Formula  Space group  System  Theory  Result
Lu2Cu2In  P4/mbm  (100) surface, 7.2 Å film  r2SCAN  mean nearest-neighbour distance 2.647 Å; distance between the top and bottom atomic planes of the slab 5.859 Å; shortest interatomic distance 2.459 Å
HfFe2Ni3  Imm2  -  PBEsol+DMFT  maximum PM-phase persistent d-shell moment 1.783 μ_B; maximum instantaneous local moment of a d shell 2.313 μ_B; quasiparticle mass renormalisation 3.538
Nb2Au3  I4/mmm  (110) surface, 6.1 Å film  PBEsol  mean nearest-neighbour distance 2.790 Å; distance between the top and bottom atomic planes of the slab 4.143 Å; shortest interatomic distance 2.752 Å
MoRh₃Zn₂  P4/mmm  (110) face, 8.0 Å slab  r2SCAN  surface energy 2.18 J/m2
Ti2Ga5  P4/mbm  neutral Ga-on-Ti antisite, 42-atom cell  r2SCAN  DOS within ~0.4 eV of E_F 0.476 states/eV per atom
Al₆Cu₃Sr₂  P6̄2m  -  HSEsol+SOC  calculated band gap E_g 0.00 eV
CoFeMnNi  P3m1  (112̄0) face, 3.7 Å slab  PBEsol  shortest interatomic distance 2.284 Å
AgPt₄  I4/m  (101) face, 9.9 Å slab  HSE06  DOS within ~0.2 eV of E_F 0.769 states/eV per atom
TiSiO₄ (titanium orthosilicate)  Cmmm  (010) face, 6.3 Å slab  r2SCAN  calculated lowest direct bandgap 1.848 eV
La3PdPtGe2  C2/c  -  PBEsol  formation energy from the elements -0.90 eV per atom
Al₈CoIrPt₄  C2/m  -  r2SCAN  calculated band gap E_g 0.00 eV
HfO₆PbSr₂  P2₁/c  (010) face, 5.9 Å slab  HSE06  surface energy 1.00 J/m2